Calculated properties

Hg3SnSe2Te2 [P4/mmm] / PET-OMAD-S (machine-learned potential) / energy of formation: -0.14 eV/atom